Compound; Case; Method; Remark; Result
carbon vacancy close to the interface between a SiO2 overlayer and 4H-SiC(11-20); 2.3 Å into the 4H-SiC from interface 1, at a site bonded to 4 Si, Fermi level at the VBM of 4H-SiC, against graphite; HSE; "one site in one model; involves a charge that breaks a bond of the interface's own; not checked against measurements"; "E^f (q = -1) 5.42 eV; E^f (q = -2) 8.52 eV"
CH2OH adsorbed on Ru(0001) precovered with 5.9 CH3 per nm²; 1.02 nm² cell; optB88-vdW//rev-vdW-DF2; the same calculation in rev-vdW-DF2 missed its lab check on clean surfaces; "formation energy w.r.t. CH4(g) + H2O(g) + H2(g) 0.84 eV; change in adsorbate binding energy from the clean surface (positive = weakened, negative = strengthened) 0.02 eV"
Mo(PF3)5(ads) on the mixed Mo–Si termination of tetragonal MoSi2(110); -; r²SCAN+rVV10//rev-vdW-DF2; the same calculation in rev-vdW-DF2 missed its lab check; formation energy ΔEf with respect to solid molybdenum and gaseous HF, PH3 and H2 -11.70 eV
interstitial H near the Al2O3/In-terminated InP(001) interface; 1.7 Å into the InP from interface 2, the lower cation-terminated (001) face of InP against Al2O3, bonded to 1 P at charge +1, bonded to 1 P at charge -1, Fermi level at the VBM of InP, against H2 molecules; HISS; "one site in one model; its depth differs with its charge; not checked against measurements"; E^f (q = -1) 2.47 eV
CH3CNHCH2 adsorbed on Co/Si-terminated CoSi2(110); -; r²SCAN+rVV10//rev-vdW-DF2; the same calculation in rev-vdW-DF2 missed its lab check; formation energy w.r.t. CH4(g) + NH3(g) + H2(g) 2.54 eV
interstitial O in amorphous In-Ga-Zn-O with an In:Ga:Zn atomic ratio of 1:2:1; at a site where it rests at charge 0 as a peroxide ion, with O bonded to In at 2.11 Å, Zn at 2.11 Å, and O bonded to Ga at 1.85 Å, In at 2.32 Å, Fermi level at the conduction band minimum, against ½O2; HSE; "a learned potential made the glass; not checked against measurements, and a related check on crystals missed; a single hole may be bound too weakly; one site in one model"; defect formation energy E^f[X^q] for q = -1 0.02 eV
O interstitial near the amorphous HfO2/amorphous In3GaZn2O8 interface; 0.8 Å into the amorphous HfO2 from interface 2, bonded to 3 Hf + 1 Zn at charge 0, bonded to 3 Hf + 1 Zn at charge -2, Fermi level at the VBM of amorphous In3GaZn2O8, against O2 molecules; HISS; "one site in one model; not checked against measurements"; "E^f (q = 0) 0.81 eV; E^f (q = -1) 3.66 eV; E^f (q = -2) 5.66 eV"
interstitial O near the interface of Si2N2O on Si(001); 8.2 Å into the Si from interface 1, bonded to 2 Si at charge 0, Fermi level at the VBM of Si, against O2 molecules; r²SCAN; "one site in one model; not checked against measurements"; E^f (q = 0) -2.84 eV
an O vacancy in amorphous Sn-Zn oxide (Sn:Zn = 1:1); mean over sites, Fermi level at the conduction band minimum, against ½O2; HSE; "a learned potential made the glass; not checked against measurements; some of its traps are shallow in r2SCAN, and may ionise in a larger cell"; defect formation energy E^f[X^q] for q = 0 3.12 eV
adsorbed Mo(CH2CHCH2)3(CH2CHCH) on Mo(110) with preadsorbed O at 9.1 atoms/nm²; 1.75 nm² cell; r²SCAN+rVV10//rev-vdW-DF2; the same calculation in rev-vdW-DF2 missed its lab check on clean surfaces; "energy of formation from Mo(s), CH4(g) and H2(g) 11.47 eV; change in adsorbate binding energy from the clean surface (positive = weakened, negative = strengthened) 3.43 eV"
interstitial F in amorphous In-Ga-Zn-O with an In:Ga:Zn atomic ratio of 2:3:1; at a site where it rests at charge -1 as a fluoride ion, with F bonded to In at 2.12 Å, In at 2.17 Å, Fermi level at the conduction band minimum, against ½F2; r²SCAN; "a learned potential made the glass; not checked against measurements; one site in one model; includes a lasting rearrangement of the glass"; defect formation energy E^f[X^q] for q = -1 -2.87 eV
atomic nitrogen adsorbed on iridium (111) with nitrogen preadsorbed at 5.8 atoms/nm²; 1.03 nm² cell; optB88-vdW//rev-vdW-DF2; the same calculation in rev-vdW-DF2 missed its lab check on clean surfaces; "formation energy with NH3(g) and H2(g) as reference states 1.42 eV; change in adsorbate binding energy from the clean surface (positive = weakened, negative = strengthened) 0.91 eV"
interstitial O in amorphous In-Ga-Zn-O with an In:Ga:Zn atomic ratio of 4:2:3; at a site where it rests at charge 0 as a peroxide ion, with O bonded to In at 2.14 Å, In at 2.25 Å, In at 2.34 Å, and O bonded to In at 2.15 Å, Fermi level at the conduction band minimum, against ½O2; HISS; "a learned potential made the glass; not checked against measurements, and a related check on crystals missed; one site in one model"; defect formation energy E^f[X^q] for q = 0 0.89 eV
V_Mo in the near-interface region of amorphous HfO2 on a MoS2 monolayer; 3.1 Å into the monolayer MoS2 from interface 2, at a site bonded to 6 S, Fermi level at the VBM of monolayer MoS2, against bcc Mo; HSE06+D3(BJ); "one site in one model; not converged with the cell's size; a broken-symmetry spin state; a hybrid's energy for a metal is a doubtful reference; not checked against measurements"; "E^f (q = +4) 4.92 eV; E^f (q = +3) 5.28 eV; E^f (q = +2) 5.90 eV"
Ga interstitial near the amorphous Al2O3/amorphous InGaZn4O7 interface; 4.6 Å into the amorphous Al2O3 from interface 2, bonded to 4 O at charge +3, bonded to 1 O at charge +1, Fermi level at the VBM of amorphous InGaZn4O7, against α-Ga; HISS; "one site in one model; includes a wider rearrangement of the stack; the defect moves or rebonds away from this site; not converged with the cell's size; its depth differs with its charge; a hybrid's energy for a metal is a doubtful reference; not checked against measurements"; E^f (q = +3) -10.46 eV
interstitial F in amorphous Ga-Zn-O with an Ga/Zn atomic ratio of 1/1; at a site where it rests at charge -1 as a fluoride ion, with F bonded to Ga at 1.85 Å, Zn at 2.06 Å, Fermi level at the conduction band minimum, against ½F2; HSE06 (relaxed in HSE06); "a learned potential made the glass; not checked against measurements; one site in one model"; defect formation energy E^f[X^q] for q = -1 -3.53 eV
SiHI2 adsorbed on the CH3-precovered Si-terminated NbSi2(10-12) surface (7.8 CH3/nm²); 1.53 nm² cell; RPBE//rev-vdW-DF2; "the same calculation in rev-vdW-DF2 missed its lab check on clean surfaces; the surface itself rearranges; the layer rearranges into a higher form than its reference, and a lower one may exist; an adsorbate has partly split; may include a further rebuilding of the surface"; formation energy w.r.t. HI(g) + SiH4(g) + H2(g) 0.10 eV
NH2 adsorbed on the I-precovered (3.3 nm⁻²), Al/Co-terminated CoAl(110) surface; 0.91 nm² cell; optB88-vdW//rev-vdW-DF2; the same calculation in rev-vdW-DF2 missed its lab check on clean surfaces; "formation energy with NH3(g) and H2(g) as reference states -0.79 eV; change in adsorbate binding energy from the clean surface (positive = weakened, negative = strengthened) -0.13 eV"
interstitial H in amorphous In-Sn-Zn oxide (In:Sn:Zn = 1:1:1); mean over 3 sites with 2 In + 1 Sn around the hydroxyl's O, Fermi level at the conduction band minimum, against ½H2; HSE; "a learned potential made the glass; not checked against measurements"; defect formation energy E^f[X^q] for q = +1 -1.04 eV
vacant O site near the interface of (001)-oriented monoclinic ZrO2 on amorphous SiO2; 1.9 Å into the amorphous SiO2 from interface 2, at a site bonded to 2 Si, Fermi level at the VBM of monoclinic ZrO2, against O2 molecules; HISS; "one site in one model; not converged with the cell's size; not checked against measurements"; E^f (q = +2) -1.20 eV
interstitial O near the interface of Al2O3 on Al0.25Ga0.75N(0001); 5.9 Å into the Al0.25Ga0.75N from interface 1, the Ga face, (0001), of Al0.25Ga0.75N against Al2O3, bonded to 1 Al + 3 Ga at charge +2, bonded to 1 Al + 2 Ga at charge -2, Fermi level at the VBM of Al0.25Ga0.75N, against O2 molecules; r²SCAN; "one site in one model; includes a wider rearrangement of the stack; the defect moves or rebonds away from this site; not checked against measurements"; "E^f (q = +2) -0.89 eV; E^f (q = +1) 0.19 eV"
H* on Si-terminated NiSi2(111) pre-covered with 13.0 Si nm⁻²; 1.15 nm² cell; optB88-vdW//rev-vdW-DF2; the same calculation in rev-vdW-DF2 missed its lab check on clean surfaces; "energy of formation from H2(g) -0.35 eV; change in adsorbate binding energy from the clean surface (positive = weakened, negative = strengthened) -0.05 eV"
Al replacing Ga near the interface between an Al2O3 overlayer and GaN(0001); 0.8 Å into the GaN from interface 1, the Ga face, (0001), of GaN against Al2O3, at a site bonded to 3 N + 1 O, Fermi level at the VBM of GaN, against fcc Al and α-Ga; HISS; "one site in one model; a hybrid's energy for a metal is a doubtful reference; not checked against measurements"; E^f (q = 0) -2.07 eV
OH adsorbed on the Al/Ru-terminated RuAl(110) surface; -; rev-vdW-DF2; this method missed its lab check; formation energy with H2O(g) and H2(g) as reference states -0.80 eV
SiH2I adsorbed on Ni/Si-terminated NiSi(111) precovered with 8.6 CO per nm²; 1.16 nm² cell; rev-vdW-DF2; "this method missed its lab check on clean surfaces; the surface itself rearranges; the layer rearranges into a higher form than its reference, and a lower one may exist"; "formation energy w.r.t. SiH4(g) + HI(g) + H2(g) -1.03 eV; change in adsorbate binding energy from the clean surface (positive = weakened, negative = strengthened) 0.80 eV"
interstitial O in amorphous In-Ga-Zn-O with an In:Ga:Zn atomic ratio of 1:3:6; at a site where it rests at charge 0 as a peroxide ion, with O bonded to Ga at 1.92 Å, Zn at 2.02 Å, and O bonded to Zn at 2.05 Å, Zn at 2.06 Å, In at 2.65 Å, Fermi level at the conduction band minimum, against ½O2; HSE06 (relaxed in HSE06); "a learned potential made the glass; not checked against measurements, and a related check on crystals missed; one site in one model"; defect formation energy E^f[X^q] for q = -1 0.21 eV
interstitial H near the interface of pseudomorphic Ge on Si(001); 6.8 Å into the Si from interface 1, bonded to 2 Si at charge +1, bonded to 1 Si at charge -1, Fermi level at the VBM of Ge, against H2 molecules; r²SCAN; "one site in one model; not checked against measurements"; "E^f (q = +1) 1.98 eV; E^f (q = 0) 1.70 eV; E^f (q = -1) 1.27 eV"
interstitial O near the interface of Al2O3 on Ga-terminated GaAs(001); 0.5 Å into the GaAs from interface 2, the lower cation-terminated (001) face of GaAs against Al2O3, bonded to 1 As + 1 Ga at charge 0, bonded to 1 Al + 2 Ga at charge -2, Fermi level at the VBM of GaAs, against O2 molecules; HSE; "one site in one model; its depth differs with its charge; not checked against measurements"; "E^f (q = -1) 0.56 eV; E^f (q = -2) 0.88 eV"
cyclo[CH(SiCl2)CHCHCHCH] adsorbed on Si/Ti-terminated Ti5Si3(0001); -; RPBE//rev-vdW-DF2; "the same calculation in rev-vdW-DF2 missed its lab check; the program warned about an electronic state; some starts fell apart, so it may be short-lived"; formation energy with HCl(g), SiH4(g), CH4(g) and H2(g) as reference species 4.15 eV
Zr(cyclo[CCHCHCHCH])(CH3)2Cp adsorbed on Al-terminated D023-ZrAl3(110); -; r²SCAN+rVV10//rev-vdW-DF2; the same calculation in rev-vdW-DF2 missed its lab check; energy of formation from Zr(s), CH4(g) and H2(g) 11.26 eV
gallium vacancy near the interface of Si3N4 with the two polar faces of Al0.25Ga0.75N; 0.7 Å into the Al0.25Ga0.75N from interface 1, the metal face, (0001), of Al0.25Ga0.75N against Si3N4, at a site bonded to 4 N, Fermi level at the VBM of Al0.25Ga0.75N, against α-Ga; HSE; "one site in one model; a hybrid's energy for a metal is a doubtful reference; not checked against measurements"; "E^f (q = 0) 7.66 eV; E^f (q = -1) 9.34 eV; E^f (q = -2) 11.62 eV; E^f (q = -3) 14.45 eV"
CHCHCHCCH on the Al-terminated (100) surface of NiAl; -; rev-vdW-DF2; this method missed its lab check; formation energy with CH4(g) and H2(g) as reference states 4.28 eV